Computed values

monoclinic CdSbTe3 (C2/m) by optB88-vdW (remark: doubtful) → DOS within ~0.2 eV of EF 0.230 states/eV per atom